Computed values

At the DFT (r2SCAN) level, Rb2CN2 (C2/m, monoclinic) shows a splitting of the top two valence bands of 0.03 eV.